First-principles data

## amorphous oxide with a metal composition of In:Ga:Zn = 1:3:6, O atom (of a hydroxyl; neighbours Ga at 1.89 Å (which has 4 O), Zn at 2.06 Å (4 O); H at 0.965 Å; 0.97 Å from the defect) at interstitial H (charge +1; as a hydroxyl; nearest metals Ga at 2.4 Å, Zn at 2.6 Å, Zn at 2.7 Å, Zn at 2.8 Å and Ga at 3.2 Å)
r2SCAN results
remark: not checked against measurements; a learned potential made the glass; without the cell's charged background, about 0.2 eV higher per unit of positive charge; with the core hole its sign may differ
initial-state oxygen 1s core-electron binding energy minus its mean value in the film without defects: 0.94 eV
initial-state O 1s core-level binding energy shift relative to the same atom in the defect-free structure: 1.30 eV

## Ga$_2$O$_3$ in the amorphous phase, Ga atom (neighbours O at 1.90, 1.93, 1.94, 1.94, 2.05 and 2.16 Å; nearest metal Ga at 2.99 Å; 4.32 Å from the defect) at an O vacancy (charge +1; the missing O was bonded to 3 Ga; nearest metals Ga at 1.9 Å, Ga at 2.3 Å, Ga at 2.9 Å, Ga at 3.2 Å and Ga at 3.5 Å)
HSE06 on r2SCAN geometries results
remark: not checked against measurements; a learned potential made the glass; this method's Ga and In couplings were 30 to 70% too small in two measured radicals; the isotropic part lacks core polarization; this form is never the stable one in HSE06
isotropic ⁶⁹Ga hyperfine interaction A$_{iso}$: 23.4 MHz
smallest-magnitude principal value of the ⁶⁹Ga hyperfine tensor: 23.0 MHz
⁶⁹Ga hyperfine coupling A$_{yy}$ (intermediate-magnitude principal value): 23.1 MHz
largest-magnitude principal component of the gallium-69 hyperfine interaction: 24.2 MHz

## N on O's site in amorphous Ga-Zn oxide (Ga:Zn = 1:5), mean over 6 sites with 4 Zn around the defect's anion, Fermi level at the conduction band minimum, against ½N2 and ½O2
HSE06 results
remark: a learned potential made the glass; not checked against measurements, and a related check on crystals missed
formation energy of the defect in the -1 charge state: 3.55 eV

## bare W(110) surface, reaction Hf(NEtMe)4 → C12H31HfN4* + H* (by C-H scission; Hf(NEtMe)4 = tetrakis(ethylmethylamido)hafnium) at a full inhibitor layer of (dimethylamino)trimethylsilane (bound by SiMe3(NMe2) → SiC5H14N* + ½ H2; 2.0 per nm²), less one molecule per cell,, in-plane cell area 1.48 nm², pressure of the gas 10 Pa
transition-state theory on r2SCAN+rVV10 results
remark: not checked against measurements; with estimated vibrations
Arrhenius activation energy E$_a$ with the adsorbed state as initial state, T = 250 °C: 0.43 eV
log10 of the forward prefactor in s⁻¹ at 250 °C, with the adsorbed state as the initial state: 13.1
lg(k/s⁻¹) for the reaction starting from the adsorbed state, 250 °C: 8.9
log10(k$_{rev}$/s⁻¹) at 250 °C: -3.4
log10 of the reaction probability per surface collision at 250 °C: 0.0

## Cu$_2$O(100) model of the Cu native oxide, with 5.6 bridging OH sites per nm², reaction O-H* + HfI4 → O-HfI3* + HI, simulation cell cross-section 1.43 nm²
rev-vdW-DF2//r2SCAN+rVV10 results
remark: not checked against measurements
reaction energy before product desorption, relative to the separated reactants: -0.75 eV
reaction energy including product desorption, relative to the separated reactants: -0.64 eV
ΔE, separated reactants → separated products, annealed surface: -0.86 eV
gaseous product desorption energy: 0.11 eV

## bare InN(10$\bar{1}$0), reaction B(C2H5)3(g) → B(C2H5)2* + C2H5* (dissociative adsorption; B(C2H5)2 goes to the N atom and C2H5 to the In atom) at two bonded surface atoms (bare In and bare N), periodic surface cell, 1.61 nm²
RPBE//r2SCAN+rVV10 results
remark: not checked against measurements
precursor-state adsorption energy before reaction (negative = bound): -0.02 eV
overall reaction energy, from the separated reactants to the product: -1.25 eV

## single gas-phase pair of neutral Ne and Cs atoms, interaction energy as a fraction of the bare internuclear repulsion, lowest state identified
scalar-relativistic r2SCAN results
remark: not checked against measurements
V(r)/[Z₁Z₂e²/(4πε₀r)] at a separation of 3.25 Å: 1.36e-05

## the gas-phase reaction Zr(NMe2)4 + NH3 → Zr(NH2)(NMe2)3 + HNMe2
PBE0-D3(BJ) results
remark: not checked against measurements; the saddle lies below the separated products; the barrier from the reactants' complex may be much higher
enthalpy of activation at 298 K (one step, relative to separated reactants): 5.3 kJ/mol
S(TS) − ΣS(separated reactants) at 298 K and 1 bar, one step: -170 J/(mol K)

## BCl$_3$ on the bare InP(110) surface, 0.68 intact molecules per nm²
r2SCAN+rVV10 results
remark: this method missed its lab check
E$_{ads}$ (negative for stable adsorption): -1.45 eV

## W in place of one Cu atom 2.1 Å below the Cu(111) surface
RPBE on rescaled rev-vdW-DF2 geometries results
remark: the same calculation in rev-vdW-DF2 missed its lab check on pure metals
substitution energy of W for Cu relative to bulk W and bulk Cu: 2.24 eV
segregation energy E$_{seg}$ with respect to the same type of site at a depth of 4.1 Å (negative if this site is favoured): 0.10 eV

## gaseous RuH(O)F3
ωB97X-D3(BJ) results
remark: a species has a lower, rearranged form
electric dipole moment: 2.66 D

## amorphous SiO2 with one OH group to six Si (modelled as Si36O75H6), one H2 molecule, at one cell's lowest site, centred 2.58 Å from the nearest atom of the undisturbed glass, closest contact H to H 2.48 Å, at rest
r2SCAN+rVV10 results
remark: the glass is a bond-switching model
sum of the net Bader charges of the molecule's atoms: 0.01 e
bond distance within the molecule: 0.747 Å
greatest distance moved by any atom of the glass: 0.16 Å
E$_{strain}$ (glass): 0.00 eV

## dangling bond on twofold Si-coordinated N with H added near the Si$_3$N$_4$/Si(001) interface, depth in a-Si$_3$N$_4$ = 3.4 Å, relative to interface 1
r2SCAN results
remark: one site in one model; a lower structure may be missing; not checked against measurements
binding energy (positive if bound) relative to interstitial H 4.3 Å into the amorphous Si3N4 (Fermi level at the VBM of Si): 1.32 eV
binding energy (positive if bound) relative to interstitial H 4.3 Å into the amorphous Si3N4 (Fermi level at mid-gap of Si): 1.32 eV
binding energy (positive if bound) relative to interstitial H 4.3 Å into the amorphous Si3N4 (Fermi level at the CBM of Si): 1.32 eV

## gas-phase reaction GeH3(SMe) → GeH3 + SMe
ωB97M-V//PBE0-D3(BJ) results
remark: not checked against measurements
bond dissociation enthalpy at 298 K: 303.0 kJ/mol
Gibbs free energy of reaction at 298 K and 1 bar: 258 kJ/mol
Gibbs free energy of reaction at 500 K and 1 bar: 227 kJ/mol
Gibbs free energy of reaction at 700 K and 1 bar: 196 kJ/mol

## OH-terminated α-cristobalite SiO$_2$(101) with 4.9 single Si-OH groups per nm², band of the antisymmetric deformation of CH3 bonded to Si (4 modes per cell) at the reacting site after the step O-H* + SiMe2(NMe2)2 → O-SiMe2(NMe2)* + HNMe2, supercell cross-section 1.6 nm²
r2SCAN+rVV10 results
remark: such values missed their lab check in r2SCAN+rVV10; the product may have lower forms
harmonic vibrational frequency (intensity-weighted average): 1445 1/cm
ω$_{harm}$ (D in place of H): 1042 1/cm

## monoclinic zirconium oxide, Si at the Zr position (SiZr), spin-polarized, total moment 1 μB at charge state -1 and 0 μB at charge state -2
HISS results
remark: a lower electronic state was found; the host also self-traps holes; such values missed their lab check
E$_{em}$ for hole capture at q = -2 (vertical, if radiative): 4.35 eV

## zinc blende GaN with Ca on 12.5% of the cation sites and Ti on 12.5% of the cation sites, stress-free, one quasi-random Ga36Ca6Ti6N48 cell
r2SCAN+rVV10 results
remark: not checked against measurements
unit-cell edge length a: 4.592 Å

## O2 adsorbed on Ir(111), with a quarter layer of O in fcc hollows (2×2), coverage 0.98 per nm², intact
rev-vdW-DF2 results
length of the shortest adsorbate-to-surface O-Ir bond: 1.99 Å

## the reaction 2 Ru(s) + Si2H6(g) → 2 RuSi(s) + 3 H2(g)
rev-vdW-DF2 results
remark: not checked against measurements
reaction energy without zero-point or thermal corrections: -2.89 eV
thermodynamic driving force as ΔG of reaction at 200 °C, each gas at 1 bar: -3.89 eV
thermodynamic driving force as ΔG of reaction at 300 °C, each gas at 1 bar: -4.07 eV
thermodynamic driving force as ΔG of reaction at 400 °C, each gas at 1 bar: -4.26 eV

## cyclo[CCHCH2CH(O)CHCH] adsorbed on Ru(10-15)
rev-vdW-DF2 results
d(O_ads–Ru_surf), shortest: 2.02 Å
d(C_ads–Ru_surf), shortest: 2.03 Å
r(O–C) within the adsorbate: 1.45 Å
maximum C-C bond length within the adsorbate: 1.53 Å

## the reaction SiC* → C* + Si* on Al/Ni-terminated NiAl(110)
RPBE//rev-vdW-DF2 results
E$_{TS}$ − E$_{IS}$, with the adsorbed reactant as initial state: 0.78 eV

## the Σ17 (223)[1-10] symmetric tilt grain boundary in diamond-cubic C
PBEsol results
remark: not checked against measurements; a lower structure may exist
grain-boundary energy, γ$_{GB}$: 2.483 J/m²

## HCHO on the Al/Sc-terminated (111) surface of Al$_3$Sc
RPBE//rev-vdW-DF2 results
remark: the same calculation in rev-vdW-DF2 missed its lab check
adsorption energy (negative values indicate binding): -1.43 eV
formation energy referenced to gas-phase CH$_4$, H$_2$O and H$_2$: 0.94 eV

## reaction HCl + Y(OH)$_2$(OYF(OH)(H$_2$O))(H$_2$O) → YFCl(OH)(H$_2$O) + Y(OH)$_3$(H$_2$O) in water, undissociated species, c = 1 mol/L, pure H2O as implicit solvent only
ωB97M-V/SMD//B3LYP-D4 results
remark: checked against only a few measurements
Gibbs free energy change for the reaction at 25 °C: -37.7 kJ/mol
electronic reaction energy ΔE: -28.4 kJ/mol

## gaseous WF4(NHtBu), name: (tert-butylamido)tetrafluorotungsten
ωB97M-V//ωB97X-D3(BJ) results
remark: not checked against measurements
adiabatic electron affinity (EA_a): 1.57 eV

## amorphous oxide with a metal composition of In:Ga:Zn = 10:1:1, In atom (with a share of the trapped electrons; neighbours O at 2.10, 2.19, 2.29 and 2.38 Å; nearest metal Ga at 3.05 Å; 4.1 Å from the defect) at interstitial H (charge -1; as a hydroxyl; nearest metals Zn at 2.3 Å, Ga at 2.4 Å, In at 2.6 Å, In at 2.6 Å and In at 2.9 Å)
HSE06 ΔSCF on r2SCAN geometries results
remark: not checked against measurements; a learned potential made the glass; it may ionize in a larger cell; metals trap two of the electrons, and in HSE06 such forms are almost never as stable as charge +1; includes a lasting rearrangement of the glass; without the cell's charged background, about 0.2 eV higher per unit of positive charge
ΔE$_B$(In 3d) with respect to the pristine-film In average: -0.51 eV

## 4H-SiC (P63mc), vacancy of C next to interstitial H, 4H polytype, charge 0, spin 1/2, on the quasi-cubic site of C, about Cs symmetry, nucleus: C with 4 Si at 1.88 to 1.90 Å, 1.9 Å from the atom with the most spin
PBEsol on HSE06 geometries results
¹³C isotropic hyperfine parameter a$_{iso}$: 25.5 MHz
¹³C anisotropic hyperfine parameter b (A∥ = a + 2b): 3.94 MHz
Voronoi atomic spin population ρ: 0.048 electrons

## ScBr$_3$···H pre-reaction complex for gas-phase abstraction leading to ScBr$_2$ + HBr, doublet state
ωB97M-V//ωB97X-D3(BJ) results
remark: not checked against measurements
relative enthalpy at 298 K (vs. separated reactants): -28.6 kJ/mol

## bare anatase TiO2(101), ordered monolayer of the phosphonic acid C8H19O3P (R-PO(OH)2 → RPO3H* + H*, R = octyl, H* on a surface anion), 5.17 molecules per nm², 2 per cell
rev-vdW-DF2 results
remark: protons moved, so the layer isn't quite the equation's product
total number of gauche linkages in the tails: 0 per cell
average number of bonds to the surface: 1 per molecule
average distance from the adsorbate's O to the surface Ti atoms it is bonded to: 2.06 Å

## an O vacancy holding two H in amorphous InGaZnO4 of low density (4.75 g/cm³), mean over sites
HISS results
remark: a learned potential made the glass; not checked against measurements
minimum single-hop migration barrier of H among metal sites, q = 0: 0.72 eV

## In$_2$O$_3$ in the amorphous phase, O atom (bonded to 4 In; 2.87 Å from the defect) at an O vacancy holding two H (charge 0; as two H on metals; the missing O was bonded to 4 In; nearest metals In at 2.0 Å, In at 2.1 Å, In at 2.9 Å, In at 3.2 Å and In at 3.6 Å)
r2SCAN results
remark: not checked against measurements; a learned potential made the glass; the structure isn't a minimum in HSE06; with the core hole its sign may differ
initial-state oxygen 1s core-electron binding energy minus its mean value in the film without defects: 0.56 eV
initial-state O 1s core-level binding energy shift relative to the same atom in the defect-free structure: 0.31 eV

## gas-phase reaction P(NHtBu)3 → P(NHtBu)2 + NHtBu
a collision-limit estimate on ωB97M(2)//PBE0-D3(BJ) results
remark: not checked against measurements
log10(k∞,max/s⁻¹) at 200 °C: -13.6
log10(k∞,max/s⁻¹) at 300 °C: -7.4
log10(k∞,max/s⁻¹) at 400 °C: -3.1